First-principles data

- Tl3VSe4 [I-43m]: strained cells' stresses (r2SCAN+rVV10) longitudinal elastic constant cl (input to AMSET) 40 GPa
- YCu2ScTe4 [P3m1], temperature: 300, bands: hse06, carriers: holes, doping: 19: strained cells' stresses (r2SCAN+rVV10) longitudinal elastic constant cl (input to AMSET) 95 GPa
- Mg3Se2S [Cc]: strained cells' stresses (r2SCAN) longitudinal elastic constant cl (input to AMSET) 78 GPa
- Mg2HgZn2Se5 [C2], temperature: 900, bands: hse06, carriers: electrons, doping: 19: strained cells' stresses (r2SCAN+rVV10) longitudinal elastic constant cl (input to AMSET) 84 GPa
- changchengite (BiIrS): strained cells' stresses (r2SCAN) longitudinal elastic constant cl (input to AMSET) 246 GPa
- MgCdTeSe [R3m]: strained cells' stresses (r2SCAN+rVV10) longitudinal elastic constant cl (input to AMSET) 64 GPa
- Zn2TeS [R3m]: strained cells' stresses (r2SCAN+rVV10) longitudinal elastic constant cl (input to AMSET) 101 GPa
- Cd4TeS3 [Pmn21]: strained cells' stresses (r2SCAN+rVV10) longitudinal elastic constant cl (input to AMSET) 77 GPa